- Hf2VN3 (space group P-3m1), neutral Hf-on-V antisite, 24-atom cell: r2SCAN (remark: doubtful) density of states within about 0.4 eV of the Fermi level 0.394 states/eV per atom